Within PET-OMAD-S (machine-learned potential), tetragonal BaAg$_{2}$In$_{2}$ in P4/nmm, #129 (remark: without LO-TO splitting) is found to have an ω$_{max}$(Γ) of 148 cm-1. Within MACE-MPA-0 (machine-learned potential), tetragonal Ti$_{2}$TaRh$_{3}$ in P4/mmm, #123 (remark: without LO-TO splitting) is found to have an ω$_{max}$(Γ) of 246 cm-1. monoclinic Ta$_{5}$Mo in C2/m, #12 was studied in PET-OMat-S (machine-learned potential) (remark: without LO-TO splitting), where its ω$_{max}$(Γ) equals 192 cm-1. tetragonal CaY$_{2}$Pd in P4/mmm, #123 was studied in GGA-PBEsol (remark: without LO-TO splitting), where its ω$_{max}$(Γ) equals 156 cm-1. Within GGA-PBEsol, tetragonal Ti$_{4}$VN$_{4}$ in I4/m, #87 (remark: without LO-TO splitting) is found to have an ω$_{max}$(Γ) of 674 cm-1. Within MEAM (force field), trigonal Pt$_{3}$Cu$_{2}$ in P-3m1, #164 (remark: without LO-TO splitting) is found to have an ω$_{max}$(Γ) of 168 cm-1. trigonal CsScCdCl$_{6}$ in P312, #149 was studied in PET-OMat-S (machine-learned potential) (remark: without LO-TO splitting), where its ω$_{max}$(Γ) equals 292 cm-1. Ni2CuAl in I-4m2 was studied in EAM (force field) (remark: without LO-TO splitting), where its ω$_{max}$(Γ) equals 322 cm-1. Within GGA-PBEsol, cubic Sc$_{2}$CoGa in Fm-3m, #225 (remark: not the ground state; without LO-TO splitting) is found to have an ω$_{max}$(Γ) of 254 cm-1. tetragonal V$_{3}$Fe$_{2}$ in P4/mmm, #123 was studied in GGA-PBEsol (remark: without LO-TO splitting), where its ω$_{max}$(Γ) equals 331 cm-1. Within PET-OMat-S (machine-learned potential), monoclinic LaPdAuSn$_{2}$ in P2$_{1}$/m, #11 (remark: without LO-TO splitting) is found to have an ω$_{max}$(Γ) of 197 cm-1. LiTaO2 in P63/mmc was studied in SevenNet-0 (machine-learned potential) (remark: without LO-TO splitting), where its ω$_{max}$(Γ) equals 713 cm-1. Within PET-MAD-S 1.6 (machine-learned potential), ScAlGe in P4/nmm (remark: without LO-TO splitting) is found to have an ω$_{max}$(Γ) of 306 cm-1. Within PET-OMat-S (machine-learned potential), rhombohedral FeRh$_{4}$Si$_{2}$ in R-3m, #166 (remark: without LO-TO splitting) is found to have an ω$_{max}$(Γ) of 310 cm-1. Within GGA-PBEsol, trigonal SrYPt$_{2}$P$_{2}$ in P-3m1, #164 (remark: without LO-TO splitting) is found to have an ω$_{max}$(Γ) of 325 cm-1. rhombohedral ordered GaP$_{0.4}$Sb$_{0.6}$ in R3m, #160 was studied in PET-OMAD-S (machine-learned potential) (remark: without LO-TO splitting), where its ω$_{max}$(Γ) equals 343 cm-1. Ba6NiAu in P-31c was studied in GGA-PBEsol (remark: without LO-TO splitting), where its ω$_{max}$(Γ) equals 105 cm-1. tetragonal CaMnRuGe$_{2}$ in I-4m2, #119 was studied in PET-OMat-S (machine-learned potential) (remark: without LO-TO splitting), where its ω$_{max}$(Γ) equals 261 cm-1. Within MACE-MPA-0 (machine-learned potential), monoclinic V$_{2}$W$_{5}$ in C2/m, #12 (remark: without LO-TO splitting) is found to have an ω$_{max}$(Γ) of 279 cm-1. tetragonal RuPt$_{5}$Pd$_{4}$ in P4/mmm, #123 was studied in GGA-PBEsol (remark: without LO-TO splitting), where its ω$_{max}$(Γ) equals 225 cm-1. Within GGA-PBEsol, orthorhombic CsGaP in Immm, #71 (remark: without LO-TO splitting) is found to have an ω$_{max}$(Γ) of 345 cm-1. Within GGA-PBEsol, monoclinic In$_{2}$Al$_{3}$P$_{4}$Sb in Cm, #8 (remark: without LO-TO splitting) is found to have an ω$_{max}$(Γ) of 424 cm-1. monoclinic Bi$_{4}$Sb$_{2}$Se$_{4}$Te$_{5}$ in Cm, #8 was studied in SevenNet-0+D3(BJ) (machine-learned potential) (remark: without LO-TO splitting), where its ω$_{max}$(Γ) equals 172 cm-1. Within PET-MAD-S 1.6 (machine-learned potential), rhombohedral SrPdGa$_{2}$ in R-3m, #166 (remark: without LO-TO splitting) is found to have an ω$_{max}$(Γ) of 182 cm-1.